Calculated properties

- monoclinic Eu2W3O12 (010) surface (space group No. 15), top layer 4 O, then 2 O: r2SCAN meta-GGA isotropic surface stress f (tensile positive) 0.4 N/m
- ZnO (21-30) surface, top layer ZnO, then ZnO: r2SCAN meta-GGA isotropic surface stress f (tensile positive) -0.9 N/m
- tetragonal HoAu2 (101) surface (space group No. 139), top layer Au, then Ho: r2SCAN meta-GGA isotropic surface stress f (tensile positive) 0.3 N/m
- triclinic ordered Hf0.5Ti0.5O2 (001) surface (space group No. 2), top layer O, then O and Hf: r2SCAN meta-GGA isotropic surface stress f (tensile positive) 1.7 N/m
- melilite-type Ba2MgGe2O7 (001) surface, top layer 2 Ba, then 2 O: r2SCAN meta-GGA isotropic surface stress f (tensile positive) -0.5 N/m
- monoclinic NiV2S4 (40-1) surface (space group No. 12), top layer S, then V: r2SCAN meta-GGA isotropic surface stress f (tensile positive) 2.1 N/m
- Hf2NiRuSb2 (space group I-42d), (101) surface, ending in half a plane of HfSb over Ru, HfSb and Ni: r2SCAN meta-GGA isotropic surface stress f (tensile positive) 2.1 N/m
- orthorhombic ordered Ta0.2Nb0.8C (001) surface (space group No. 71), top layer half a layer of TaC, then NbC: r2SCAN meta-GGA isotropic surface stress f (tensile positive) 2.2 N/m
- SrRh2O4 (space group Pmmn), (001) surface, ending in half a plane of Rh over Sr: r2SCAN meta-GGA isotropic surface stress f (tensile positive) -0.2 N/m
- tetragonal Zn3Al5 (104) surface (space group No. 123), top layer Zn3Al5, then Zn3Al5: r2SCAN meta-GGA isotropic surface stress f (tensile positive) 2.4 N/m
- β-TiFeH (101) surface (space group No. 51), top layer half a layer of H, then Fe: r2SCAN meta-GGA isotropic surface stress f (tensile positive) 0.9 N/m
- cubic PdBe5 (110) surface (space group No. 216), top layer half a layer of Be, then PdBe3: r2SCAN meta-GGA isotropic surface stress f (tensile positive) 1.7 N/m
- tetragonal TmZnSn2 (001) surface (space group No. 129), top layer half a layer of Sn, then Tm: r2SCAN meta-GGA isotropic surface stress f (tensile positive) -0.1 N/m
- InGaO2 (space group R-3m), (10-11) surface, ending in half a plane of In over O: r2SCAN meta-GGA isotropic surface stress f (tensile positive) 1.5 N/m
- hexagonal TaV2B6 (11-21) surface (space group No. 191), top layer 3 B, then TaV2: r2SCAN meta-GGA isotropic surface stress f (tensile positive) 5.1 N/m
- rhombohedral Ce(HCO2)3 (11-20) surface (space group No. 160), top layer O, then H, C and O: r2SCAN+U isotropic surface stress f (tensile positive) 0.2 N/m
- Bi2NiO6 (space group P42/mnm), (100) surface, ending in 3 O over Bi2Ni: r2SCAN meta-GGA isotropic surface stress f (tensile positive) 1.5 N/m
- orthorhombic GdRhSi (100) surface (space group No. 62), top layer half a layer of Gd, then half a layer of Gd and Rh: r2SCAN meta-GGA isotropic surface stress f (tensile positive) 1.6 N/m
- orthorhombic ScPtZn (001) surface (space group No. 63), top layer half a layer of Zn, then ScPt: r2SCAN meta-GGA isotropic surface stress f (tensile positive) 1.4 N/m
- hexagonal Zr6NiGa2 (10-10) surface (space group No. 189), top layer Zr, then Ga: r2SCAN meta-GGA isotropic surface stress f (tensile positive) 1.5 N/m
- MgP2 (space group P43212), (101) surface, ending in MgP over P: r2SCAN meta-GGA isotropic surface stress f (tensile positive) 0.9 N/m
- PtNb8S20 (space group C2/m), (101) surface, ending in S over 3 S: r2SCAN+rVV10 isotropic surface stress f (tensile positive) 0.2 N/m
- tetragonal HfTi4Bi4 (100) surface (space group No. 87), top layer Bi, then Ti: r2SCAN meta-GGA isotropic surface stress f (tensile positive) 0.4 N/m
- low-temperature orthorhombic La2NiO4 (001) surface, top layer half a layer of O, then O: r2SCAN+U isotropic surface stress f (tensile positive) -0.1 N/m
- hexagonal NdGa2 (10-10) surface (space group No. 191), top layer half a layer of Nd, then Ga: r2SCAN meta-GGA isotropic surface stress f (tensile positive) 0.3 N/m
- B1 YBi (100) surface, top layer YBi, then YBi: r2SCAN+rVV10 isotropic surface stress f (tensile positive) 1.1 N/m
- CaGa2Al2 (space group I4/mmm), (001) surface, ending in half a plane of Ca over Ga: r2SCAN meta-GGA isotropic surface stress f (tensile positive) 2.8 N/m
- tetragonal BiIn2Te4 (101) surface (space group No. 126), top layer half a layer of Te, then half a layer of In, half a layer of Te and Te: r2SCAN+rVV10 isotropic surface stress f (tensile positive) 0.0 N/m
- monoclinic FeCr2Se4 (100) surface (space group No. 12), top layer half a layer of Fe, then Se: r2SCAN meta-GGA isotropic surface stress f (tensile positive) -0.3 N/m
- orthorhombic Bi2Ga4O9 (001) surface (space group No. 55), top layer half a layer of Bi2O2, then 2 O: r2SCAN meta-GGA isotropic surface stress f (tensile positive) 0.2 N/m
- L21 ScPd2Al (110) surface, top layer ScPd2Al, then ScPd2Al: r2SCAN meta-GGA isotropic surface stress f (tensile positive) 2.2 N/m
- columbite-type NiV2O6 (100) surface, top layer O, then V: r2SCAN+U isotropic surface stress f (tensile positive) -2.7 N/m